With MACE-MPA-0 (machine-learned potential), we obtain for Y2LuHf3Ir6 (space group No. 71) a formation enthalpy of -0.84 eV per atom.

Calculations on Cu2ZnVS4 (space group No. 82) with PET-OMat-S (machine-learned potential) yield a formation enthalpy of -0.57 eV per atom.

With HSE, we obtain for HfGeSi2O8 (space group Pm) (remark: doubtful: it includes the strain energy of another functional's geometry) a formation enthalpy of -2.64 eV per atom.

Experiment gives Al2Te3 (phase not stated) a formation enthalpy of -78 kcal/mol, or -0.676 eV/atom (298 K, combustion microbomb calorimetry). With vdW-DF2, we obtain for Al2Te3 (space group I41md) a formation enthalpy of -0.55 eV per atom.

With GGA-PBEsol, we obtain for Zn4PbGeO8 (space group No. 12) a formation enthalpy of -1.41 eV per atom.

With PET-MAD-S 1.6 (machine-learned potential), we obtain for LaHg2Zn (space group No. 225) a formation enthalpy of -0.39 eV per atom.

With GGA-PBEsol, we obtain for TiV3In2B2 (space group No. 156) a formation enthalpy of -0.30 eV per atom.

Calculations on Fe6CoGe (space group P4/mmm) with PET-OMat-S (machine-learned potential) yield a formation enthalpy of -0.05 eV per atom.

With r²SCAN, we obtain for Ta8Pt (space group No. 139) a formation enthalpy of -0.21 eV per atom.

Calculations on Co2PtSiO4 (space group No. 42) with optB88-vdW (remark: doubtful: it includes the strain energy of another functional's geometry) yield a formation enthalpy of -1.21 eV per atom.

Calculations on Pb2Mo2NO5 (space group No. 123) with r²SCAN yield a formation enthalpy of -1.47 eV per atom.

Calculations on LaAlP2O6 (space group R-3m) with MACE-MPA-0 (machine-learned potential) yield a formation enthalpy of -2.64 eV per atom.

With BLYP, we obtain for Sr2Hg2InGa5 (space group C2) a formation enthalpy of -0.45 eV per atom.

With HSE06+D3(BJ), we obtain for TiMo3Se7Te (space group No. 156) (remark: doubtful: it includes the strain energy of another functional's geometry) a formation enthalpy of -0.77 eV per atom.

Calculations on C22Br14 (space group No. 12) with r2SCAN+D3(BJ) yield a formation enthalpy of 0.17 eV per atom.

Calculations on TiPt2Al5 (space group No. 10) with GGA-PBEsol yield a formation enthalpy of -0.54 eV per atom.

With DFT-LDA, we obtain for BaYPdNiO5 (space group No. 99) (remark: doubtful: it includes the strain energy of another functional's geometry) a formation enthalpy of -2.19 eV per atom.

Experiment gives MgS (Fm-3m) a formation enthalpy of -346 kJ/mol (298.15 K). With MS1, we obtain for MgS (space group No. 216) a formation enthalpy of -1.57 eV per atom.

With PET-OMat-S (machine-learned potential), we obtain for Mg3CdHf4Pd6 (space group No. 6) a formation enthalpy of -0.51 eV per atom.

In experiments on SnTe (Fm-3m), the formation enthalpy is -60.7 kJ/mol (298 K). Calculations on rock salt SnTe with PET-MAD-S 1.6 (machine-learned potential) yield a formation enthalpy of -0.28 eV per atom.

As measured, AgCN (trigonal, R3m) has a formation enthalpy of 146 kJ/mol (298 K). With PBEsol+D3(BJ), we obtain for AgCN (space group No. 183) (remark: doubtful: it relaxed to a cell whose proportions differ from the given one's by over 8%) a formation enthalpy of 0.61 eV per atom.

Calculations on ReRuFeAl (space group No. 216) with MACE-MPA-0 (machine-learned potential) yield a formation enthalpy of -0.10 eV per atom.

With GGA-PBEsol, we obtain for VRuNiSi3 (space group No. 25) a formation enthalpy of -0.41 eV per atom.

Calculations on TaPd7 (space group Fm-3m) with PET-MAD-S 1.6 (machine-learned potential) yield a formation enthalpy of -0.29 eV per atom.